crystal & case & theory & remark & result \\
\hline
In$_{2}$O$_{3}$ in the amorphous phase & O atom (bonded to 4 In; 3.41 Å from the defect) at an O vacancy (charge +2; the missing O was bonded to 4 In; nearest metals In at 2.3 Å, In at 2.5 Å, In at 2.5 Å, In at 2.7 Å and In at 3.7 Å) & r2SCAN meta-GGA & such values missed their lab check; a learned potential made the glass & ¹⁷O quadrupolar coupling constant C_Q 1.93 MHz; quadrupolar asymmetry parameter η$_{Q}$ 0.44 \\
amorphous In-Ga oxide (In:Ga = 2:1) & O atom (bonded to 1 In and 2 Ga; to 2 In and 2 Ga without the defect; 2.00 Å from the defect) at interstitial H (charge +1; as a hydroxyl; nearest metals In at 2.5 Å, Ga at 2.6 Å, In at 2.6 Å, Ga at 2.8 Å and In at 2.8 Å) & LAK on r2SCAN geometries & such values missed their lab check; a learned potential made the glass & ¹⁷O quadrupolar coupling constant C_Q 3.21 MHz \\
non-crystalline In–Ga–Zn oxide with [In]:[Ga]:[Zn] = 2:1:3 & O atom (bonded to 1 Ga and 3 Zn; 3.12 Å from the defect) at an O vacancy holding one H (charge -1; as H on metal; the missing O was bonded to 2 In and 1 Ga; nearest metals In at 1.9 Å, Ga at 1.9 Å, In at 2.4 Å, Zn at 2.6 Å and Zn at 3.3 Å) & LAK on r2SCAN geometries & such values missed their lab check; a learned potential made the glass; it may ionize in a larger cell; metals trap two of the electrons, and in HSE06 such forms are almost never as stable as charge +1 & ¹⁷O quadrupolar coupling constant C_Q -3.16 MHz \\
non-crystalline In–Ga–Zn oxide with [In]:[Ga]:[Zn] = 2:3:1 & O atom (bonded to 1 In and 2 Ga; 2.98 Å from the defect) at an O vacancy (charge 0; the missing O was bonded to 1 In, 2 Ga and 1 Zn; nearest metals In at 1.6 Å, Ga at 1.7 Å, Ga at 2.3 Å, Zn at 2.8 Å and Ga at 3.4 Å) & HSE06 on r2SCAN geometries & such values missed their lab check; a learned potential made the glass & ¹⁷O quadrupolar coupling constant C_Q 6.00 MHz \\
indium gallium oxide (amorphous, 1 In per 2 Ga) & O atom (bonded to 1 In and 2 Ga at 1.90 to 2.09 Å), defect-free, quenched sample 8 & LAK on r2SCAN geometries & such values missed their lab check; a learned potential made the glass & ¹⁷O quadrupolar coupling constant C_Q 4.60 MHz \\
gallium zinc oxide (amorphous, 1 Ga per 1 Zn) & O atom (bonded to 1 Ga and 2 Zn; 3.41 Å from the defect) at an O vacancy holding two H (charge +2; as one H on metal and a hydroxyl; the missing O was bonded to 2 Ga and 1 Zn; nearest metals Ga at 1.8 Å, Zn at 2.2 Å, Ga at 2.9 Å, Zn at 3.1 Å and Ga at 3.2 Å) & r2SCAN meta-GGA & such values missed their lab check; a learned potential made the glass & ¹⁷O quadrupolar coupling constant C_Q 5.52 MHz; quadrupolar asymmetry parameter η$_{Q}$ 0.68 \\
non-crystalline In–Ga–Zn oxide with [In]:[Ga]:[Zn] = 2:1:2 & O atom (bonded to 2 In and 1 Zn; 3.15 Å from the defect) at interstitial H (charge -1; as a hydroxyl; nearest metals Zn at 2.5 Å, In at 2.7 Å, In at 2.8 Å, In at 3.0 Å and Zn at 3.1 Å) & r2SCAN meta-GGA & such values missed their lab check; a learned potential made the glass; metals trap two of the electrons, and in HSE06 such forms are almost never as stable as charge +1; includes a lasting rearrangement of the glass & ¹⁷O quadrupolar coupling constant C_Q 4.33 MHz; quadrupolar asymmetry parameter η$_{Q}$ 0.89 \\
indium zinc oxide (amorphous, 1 In per 3 Zn) & O atom (bonded to 2 In and 2 Zn; 2.79 Å from the defect) at interstitial H (charge -1; as a hydroxyl; nearest metals Zn at 2.4 Å, Zn at 2.7 Å, Zn at 2.7 Å, In at 2.8 Å and In at 2.9 Å) & r2SCAN meta-GGA & such values missed their lab check; a learned potential made the glass; it may ionize in a larger cell; metals trap two of the electrons, and in HSE06 such forms are almost never as stable as charge +1; includes a lasting rearrangement of the glass; the sign means little, as η is near 1 & ¹⁷O quadrupolar coupling constant C_Q 2.19 MHz; quadrupolar asymmetry parameter η$_{Q}$ 0.93 \\
indium zinc oxide (amorphous, 1 In per 2 Zn) & O atom (bonded to 4 Zn; 3.11 Å from the defect) at an O vacancy (charge +2; the missing O was bonded to 2 In and 2 Zn; nearest metals Zn at 1.7 Å, In at 2.2 Å, In at 2.3 Å, Zn at 2.9 Å and Zn at 3.2 Å) & LAK on r2SCAN geometries & such values missed their lab check; a learned potential made the glass & ¹⁷O quadrupolar coupling constant C_Q 2.22 MHz \\
non-crystalline In–Ga–Zn oxide with [In]:[Ga]:[Zn] = 5:1:6 & O atom (bonded to 2 In and 2 Zn; 3.86 Å from the defect) at interstitial H (charge +1; as a hydroxyl; nearest metals Zn at 2.4 Å, Ga at 2.5 Å, In at 2.7 Å, In at 2.7 Å and In at 3.0 Å) & HSE06 on r2SCAN geometries & such values missed their lab check; a learned potential made the glass; includes a lasting rearrangement of the glass & ¹⁷O quadrupolar coupling constant C_Q 2.45 MHz \\
amorphous In-Ga-Zn oxide (In:Ga:Zn = 4:1:1) & O atom (bonded to 2 In and 1 Zn; 3.07 Å from the defect) at an O vacancy with one H 3.7 Å away (charge -1; as H on metal; the missing O was bonded to 4 In; the metals nearest to the vacant site are Ga at 1.7 Å, In at 1.7 Å, In at 1.8 Å, In at 3.2 Å and Zn at 3.6 Å) & LAK on r2SCAN geometries & such values missed their lab check; a learned potential made the glass; it may ionize in a larger cell; metals trap two of the electrons, and in HSE06 such forms are almost never as stable as charge +1 & ¹⁷O quadrupolar coupling constant C_Q 4.45 MHz \\
indium gallium oxide (amorphous, 1 In per 1 Ga) & O atom (bonded to 1 In and 2 Ga at 1.83 to 2.16 Å) (the lower in coupling of 2 such), defect-free, quenched sample 6 & r2SCAN with semicore states & such values missed their lab check; a learned potential made the glass & ¹⁷O quadrupolar coupling constant C_Q 5.21 MHz \\
indium zinc oxide (amorphous, 1 In per 1 Zn) & O atom (bonded to 3 In and 1 Zn; 3.17 Å from the defect) at an O vacancy holding two H (charge +2; as one H on metal and a hydroxyl; the missing O was bonded to 3 In and 1 Zn; nearest metals Zn at 1.8 Å, In at 2.2 Å, In at 2.3 Å, In at 2.8 Å and In at 3.0 Å) & HSE06 on r2SCAN geometries & such values missed their lab check; a learned potential made the glass; the sign means little, as η is near 1 & ¹⁷O quadrupolar coupling constant C_Q 2.14 MHz \\
non-crystalline In–Ga–Zn oxide with [In]:[Ga]:[Zn] = 1:3:6 & O atom (bonded to 1 In, 1 Ga and 1 Zn; 3.16 Å from the defect) at an O vacancy (charge 0; the missing O was bonded to 4 Zn; nearest metals Zn at 1.6 Å, Zn at 1.8 Å, Zn at 1.9 Å, Zn at 2.6 Å and Ga at 3.5 Å) & LAK on r2SCAN geometries & such values missed their lab check; a learned potential made the glass & ¹⁷O quadrupolar coupling constant C_Q 5.05 MHz \\
non-crystalline In–Ga–Zn oxide with [In]:[Ga]:[Zn] = 3:1:2 & O atom (bonded to 1 In, 1 Ga and 2 Zn; 3.21 Å from the defect) at an O vacancy holding one H (charge -1; as H on metal; the missing O was bonded to 1 In, 1 Ga and 2 Zn; nearest metals Ga at 2.0 Å, Zn at 2.1 Å, Zn at 2.1 Å, In at 2.5 Å and Ga at 3.3 Å) & HSE06 on r2SCAN geometries & such values missed their lab check; a learned potential made the glass; it may ionize in a larger cell; metals trap two of the electrons, and in HSE06 such forms are almost never as stable as charge +1 & ¹⁷O quadrupolar coupling constant C_Q -2.53 MHz \\
gallium zinc oxide (amorphous, 5 Ga per 1 Zn) & O atom (bonded to 3 Ga at 1.78 to 2.09 Å), defect-free, quenched sample 3 & r2SCAN with semicore states & such values missed their lab check; a learned potential made the glass & ¹⁷O quadrupolar coupling constant C_Q 5.90 MHz \\
non-crystalline In–Ga–Zn oxide with [In]:[Ga]:[Zn] = 1:1:4 & O atom (bonded to 1 Ga and 2 Zn; 3.66 Å from the defect) at interstitial H (charge -1; as a hydroxyl; nearest metals Zn at 2.5 Å, Zn at 2.5 Å, In at 2.7 Å, Zn at 2.7 Å and Zn at 2.8 Å) & LAK on r2SCAN geometries & such values missed their lab check; a learned potential made the glass; metals trap two of the electrons, and in HSE06 such forms are almost never as stable as charge +1; includes a lasting rearrangement of the glass & ¹⁷O quadrupolar coupling constant C_Q 3.57 MHz \\
Ga$_{2}$O$_{3}$ in the amorphous phase & O atom (bonded to 3 Ga; 3.09 Å from the defect) at an O vacancy holding two H (charge 0; as two H on metals; the missing O was bonded to 3 Ga; nearest metals Ga at 1.7 Å, Ga at 2.1 Å, Ga at 2.9 Å, Ga at 3.2 Å and Ga at 3.5 Å) & LAK on r2SCAN geometries & such values missed their lab check; a learned potential made the glass & ¹⁷O quadrupolar coupling constant C_Q 3.94 MHz \\
indium zinc oxide (amorphous, 5 In per 1 Zn) & O atom (bonded to 3 In and 1 Zn; 3.11 Å from the defect) at an O vacancy holding one H (charge +1; as H on metal; the missing O was bonded to 3 In; nearest metals In at 2.0 Å, In at 2.3 Å, In at 2.3 Å, Zn at 3.0 Å and In at 3.4 Å) & HSE06 on r2SCAN geometries & such values missed their lab check; a learned potential made the glass; the sign means little, as η is near 1 & ¹⁷O quadrupolar coupling constant C_Q 2.86 MHz \\
gallium zinc oxide (amorphous, 1 Ga per 2 Zn) & O atom (bonded to 4 Zn; 3.22 Å from the defect) at an O vacancy holding one H (charge +1; as H on metal; the missing O was bonded to 1 Ga and 3 Zn; nearest metals Zn at 1.8 Å, Zn at 1.9 Å, Zn at 2.8 Å, Ga at 3.0 Å and Zn at 3.2 Å) & r2SCAN meta-GGA & such values missed their lab check; a learned potential made the glass; includes a lasting rearrangement of the glass & ¹⁷O quadrupolar coupling constant C_Q 2.72 MHz; quadrupolar asymmetry parameter η$_{Q}$ 0.85 \\
indium gallium oxide (amorphous, 1 In per 5 Ga) & O atom (bonded to 4 Ga; 3.25 Å from the defect) at an O vacancy holding two H (charge +2; as one H on metal and a hydroxyl; the missing O was bonded to 1 In and 2 Ga; nearest metals Ga at 1.8 Å, Ga at 1.9 Å, In at 2.3 Å, Ga at 3.1 Å and Ga at 3.3 Å) & r2SCAN meta-GGA & such values missed their lab check; a learned potential made the glass & ¹⁷O quadrupolar coupling constant C_Q -3.07 MHz; quadrupolar asymmetry parameter η$_{Q}$ 0.34 \\
gallium zinc oxide (amorphous, 2 Ga per 1 Zn) & O atom (bonded to 2 Ga and 1 Zn; 3.11 Å from the defect) at an O vacancy (charge 0; the missing O was bonded to 2 Ga and 1 Zn; nearest metals Ga at 1.7 Å, Zn at 1.7 Å, Ga at 2.4 Å, Ga at 3.2 Å and Ga at 3.5 Å) & r2SCAN meta-GGA & such values missed their lab check; a learned potential made the glass & ¹⁷O quadrupolar coupling constant C_Q 6.08 MHz; quadrupolar asymmetry parameter η$_{Q}$ 0.41 \\
amorphous InGaZnO4 of low density (5.24 g/cm³) & O atom (bonded to 2 In and 2 Zn; 3.78 Å from the defect) at an O vacancy with one H 2.6 Å away (charge -1; as H on metal; the missing O was bonded to 2 In and 2 Zn; the metals nearest to the vacant site are In at 1.6 Å, In at 2.0 Å, Zn at 2.2 Å, Zn at 2.3 Å and Ga at 3.4 Å) & r2SCAN meta-GGA & such values missed their lab check; a learned potential made the glass; metals trap two of the electrons, and in HSE06 such forms are almost never as stable as charge +1 & ¹⁷O quadrupolar coupling constant C_Q 1.78 MHz; quadrupolar asymmetry parameter η$_{Q}$ 0.72 \\
non-crystalline In–Ga–Zn oxide with [In]:[Ga]:[Zn] = 1:4:1 & O atom (bonded to 2 In and 2 Ga; 2.76 Å from the defect) at an O vacancy holding one H (charge +1; as H on metal; the missing O was bonded to 1 In and 3 Ga; nearest metals Ga at 1.9 Å, Ga at 2.1 Å, Ga at 2.5 Å, In at 2.5 Å and Ga at 3.2 Å) & LAK on r2SCAN geometries & such values missed their lab check; a learned potential made the glass & ¹⁷O quadrupolar coupling constant C_Q 3.30 MHz \\
indium zinc oxide (amorphous, 2 In per 1 Zn) & O atom (bonded to 3 In and 1 Zn; 2.79 Å from the defect) at interstitial H (charge -1; as a hydroxyl; nearest metals Zn at 2.4 Å, In at 2.5 Å, Zn at 2.8 Å, Zn at 2.8 Å and Zn at 2.9 Å) & LAK on r2SCAN geometries & such values missed their lab check; a learned potential made the glass; it may ionize in a larger cell; metals trap two of the electrons, and in HSE06 such forms are almost never as stable as charge +1; includes a lasting rearrangement of the glass & ¹⁷O quadrupolar coupling constant C_Q 2.54 MHz \\
non-crystalline In–Ga–Zn oxide with [In]:[Ga]:[Zn] = 3:1:1 & O atom (bonded to 4 In; 2.62 Å from the defect) at interstitial H (charge +1; as a hydroxyl; nearest metals In at 2.6 Å, Ga at 2.7 Å, In at 2.7 Å, In at 2.9 Å and In at 3.0 Å) & HSE06 on r2SCAN geometries & such values missed their lab check; a learned potential made the glass & ¹⁷O quadrupolar coupling constant C_Q -3.42 MHz \\
non-crystalline In–Ga–Zn oxide with [In]:[Ga]:[Zn] = 3:2:1 & O atom (neighbours Ga at 1.88 Å (which has 4 O), Zn at 1.97 Å (4 O), In at 2.05 Å (5 O); 2.72 Å from the defect) at an O vacancy (charge 0; the missing O was bonded to 1 In and 2 Ga; nearest metals Ga at 1.5 Å, In at 1.9 Å, Ga at 2.2 Å, Ga at 3.4 Å and Ga at 3.5 Å) & r2SCAN meta-GGA & such values missed their lab check; a learned potential made the glass & ¹⁷O quadrupolar coupling constant C_Q -4.36 MHz; quadrupolar asymmetry parameter η$_{Q}$ 0.83 \\
gallium zinc oxide (amorphous, 1 Ga per 5 Zn) & O atom (bonded to 1 Ga and 3 Zn at 1.87 to 2.28 Å), defect-free, quenched sample 6 & LAK on r2SCAN geometries & such values missed their lab check; a learned potential made the glass & ¹⁷O quadrupolar coupling constant C_Q 3.09 MHz \\
non-crystalline In–Ga–Zn oxide with [In]:[Ga]:[Zn] = 10:1:1 & O atom (bonded to 3 In and 1 Zn at 1.98 to 2.25 Å), defect-free, quenched sample 5 & r2SCAN with semicore states & such values missed their lab check; a learned potential made the glass & ¹⁷O quadrupolar coupling constant C_Q -2.61 MHz \\